Computed values

## Re3 cluster adsorbed on monolayer WS₂, lowest form found, unreacted with the surface
r²SCAN+rVV10 results
remark: this method missed its lab check; rests on an intact structure that is metastable against reacting with the surface
energy per atom relative to the bulk metal: 4.38 eV
binding energy per atom against free atoms (positive if bound): 3.58 eV

## A-lanthanum oxide, Y–H defect pair (Y(La)–Hᵢ), charge +1, C1 symmetry, local vibrational mode: the 2nd highest of 3, a bend or wag of H across its bond to O
DFT-r2SCAN results
isotope shift of the harmonic wavenumber (D in place of the defect's H): -328.1 cm-1
harmonic H/D wavenumber ratio (D in place of the defect's H): 1.403

## unsaturated bond on a Si atom bonded to three O atoms, close to the interface of SiO₂ on Si(001), 3.1 Å into the amorphous SiO2 from interface 1, total charge 0, reaction: Si• + NH3 → Si-NH2 + H
DFT-HSE06 results
remark: one path at one site in one model; the bonds that change differ from those named; the products have a lower arrangement; not checked against measurements
energy of the final state relative to the neutral dangling bond alone and NH3 in the gas: -0.18 eV

## cubic Au (gold) in Fm3̄m, #225, vacancy-mediated Ni diffusion, on Au's site, paired with a vacancy of Au
DFT-r2SCAN results
Bader charge of Ni (in the lowest state): 0.48 e
magnetic moment of Ni (in the lowest state): 0.19 μB
relaxation volume (in the lowest state): -13.1 Å³
shortest Ni-Au distance (in the lowest state): 2.83 Å

## MgO in Fm-3m, Ga on Mg's site, net spin 1 μB at charge 0 and 0 μB at charge -1
DFT-HSE06 results
remark: one charge is never the lowest (negative U); such energies were too low in their lab check
vertical photoionization energy (electron release from charge -1): 2.53 eV
vertical emission energy if radiative (hole capture at charge -1): 4.01 eV

## amorphous In-Ga oxide (In:Ga = 1:1), Ga atom (bonded to 4 O; to 5 O without the defect; 2.53 Å from the defect) at an O vacancy with one H 4.3 Å away (charge -1; as H on metal; the missing O was bonded to 1 In and 2 Ga; the metals nearest to the vacant site are Ga at 1.6 Å, Ga at 1.7 Å, In at 1.8 Å, Ga at 2.7 Å and Ga at 4.2 Å)
DFT-r2SCAN results
remark: not checked against measurements; a learned potential made the glass; metals trap two of the electrons, and in HSE06 such forms are almost never as stable as charge +1; without the cell's charged background, about 0.2 eV higher per unit of positive charge; with the core hole its sign may differ
initial-state Ga 1s binding-energy shift (relative to its element's mean in the defect-free film): 0.14 eV
initial-state Ga 1s binding-energy shift (relative to the same atom without the defect): 0.04 eV

## amorphous In-Zn oxide (In:Zn = 1:2), O atom (neighbours Zn at 1.96 Å (which has 4 O), Zn at 1.97 Å (4 O), Zn at 2.07 Å (4 O), In at 2.21 Å (6 O)), defect-free, quenched sample 5, 1 eV broadening, energy scale calibrated to ZnO's measured peak
LAK with a full core hole on r²SCAN geometries results
remark: not checked against measurements; a learned potential made the glass
peak cross-section of the O K-edge absorption (1st of 4 peaks): 0.94 Mb
peak cross-section of the O K-edge absorption (2nd of 4 peaks): 0.92 Mb
peak cross-section of the O K-edge absorption (3rd of 4 peaks): 0.35 Mb
peak cross-section of the O K-edge absorption (4th of 4 peaks): 0.35 Mb

## adsorbed SiH₃SiH₂ on CoSi(100) (mixed Co/Si termination, CH₂CHCH₂ precoverage 3.4 nm⁻²), 1.17 nm² cell
RPBE//rev-vdW-DF2 results
remark: the same calculation in rev-vdW-DF2 missed its lab check on clean surfaces; the layer rearranges into a higher form than its reference, and a lower one may exist
formation energy (against SiH4(g) and H2(g)): 0.30 eV
change in adsorption energy from the clean surface (positive if weaker): 1.80 eV